Computed values

crystal	case	theory	remark	result
non-crystalline InGaZnO4	O atom (of a hydroxyl; neighbours Ga at 1.97 Å (which has 5 O), Ga at 2.09 Å (5 O), Zn at 2.35 Å (5 O); H at 0.971 Å; 0.97 Å from the defect) at interstitial H (charge -1; as a hydroxyl; nearest metals Ga at 2.5 Å, Ga at 2.5 Å, Ga at 2.8 Å, Ga at 2.9 Å and In at 3.0 Å)	HSE06 ΔSCF on r²SCAN geometries	a learned potential made the glass; metals trap two of the electrons, and in HSE06 such forms are almost never as stable as charge +1; includes a lasting rearrangement of the glass; without the cell's charged background, about 0.2 eV higher per unit of positive charge	core-level O 1s binding-energy shift (relative to its element's mean in the defect-free film) 1.18 eV
a-SiO2 with a surface OH coverage of 4.1 per nm²	reaction O-[C4H12NSi]* + Hf(OtBu)4 → O-Hf(OtBu)3* + [C4H12NSi]OtBu (Hf(OtBu)4 = tetrakis(tert-butoxo)hafnium) at a full inhibitor layer of bis(dimethylamino)dimethylsilane (bound by SiMe2(NMe2)2 + H* → SiC4H12N* + C2H7N; 2.1 per nm²), cell footprint 1.45 nm², gas pressure set to 10 Pa	transition-state theory on ωB97M-V//r²SCAN+rVV10	not checked against measurements; crowded by its periodic images; one patch of a glass that a learned potential made; the slab has a lower form; with estimated vibrations	log10 of the rate constant of the reaction from the adsorbed state in s⁻¹ (250 °C) -14.8
MeOH adsorbed on hydroxylated monoclinic HfO2(-111), with 2.3 terminal OH and 2.3 bridging OH per nm²	coverage 0.76 × 10¹⁴ cm⁻², molecular state	r²SCAN+rVV10	-	deformation energy of the surface 0.28 eV; deformation energy of the adsorbate 0.07 eV; interaction energy of the deformed adsorbate and surface -1.80 eV; nonlocal dispersion term of the adsorption energy -0.23 eV; zero-point energy change on adsorption 0.07 eV; highest harmonic wavenumber of the adsorbate 3123 cm-1
bare ruthenium(0001)	reaction HfCp(NMe2)3 → C11H22HfN3* + H* (by C-H scission; HfCp(NMe2)3 = (cyclopentadienyl)tris(dimethylamido)hafnium) at a full inhibitor layer of trichloro(propyl)silane (bound by Si(nPr)Cl3 → SiC3H7Cl* + 2 Cl*; 1.3 per nm²), cell footprint 1.57 nm²	rev-vdW-DF2//r²SCAN+rVV10	not checked against measurements; the inhibitors move aside, over an unknown barrier	transition-state energy (relative to the separated reactants) -1.10 eV; activation barrier (from the adsorbed state) 1.20 eV; shift of the transition-state energy by the inhibitor (inhibited less uninhibited surface, each at its best site) 1.23 eV; reaction energy (from the separated reactants to the adsorbed products) -1.64 eV